DFT results

BaMg<sub>2</sub>Ge<sub>2</sub> in Fmmm; HSE06; D(E) averaged from about 0.4 eV below to about 0.4 eV above E<sub>F</sub>: 0.206 states/eV per atom
Pt<sub>10</sub>CuNi in Imm2; HSE06; D(E) averaged from about 0.4 eV below to about 0.4 eV above E<sub>F</sub>: 0.682 states/eV per atom; spin polarization near the Fermi level: -46.19 %; largest on-site spin moment: 1.500 μ_B
Ta<sub>4</sub>Ge<sub>3</sub>P in C2; OFR2; D(E) averaged from about 0.4 eV below to about 0.4 eV above E<sub>F</sub>: 0.691 states/eV per atom
BeZnPb2SbPAs2 in P1; LDA; D(E) averaged from about 0.4 eV below to about 0.4 eV above E<sub>F</sub>: 0.149 states/eV per atom